DFT results

## aminated monoclinic HfO2(001), with 3.8 bridging NH2 and 3.8 bridging OH per nm², then modified (added HF: 5.7 per nm²), recoil ejection of NH3 from the surface, kick along the outward normal to the group NH3 as a whole, which has no covalent bonds to the surface and whose N lies 0.73 Å below the highest atom, 1.06 nm² cell at 0 K
r²SCAN results
mean r(N-H) in the group before the kick: 1.02 Å
N-H distance at its nearest contact with the surface (before the kick): 1.74 Å
net Bader charge on the group before the kick: 0.05 e
net atomic charge from Bader analysis of the N atom about to be kicked: -1.26 e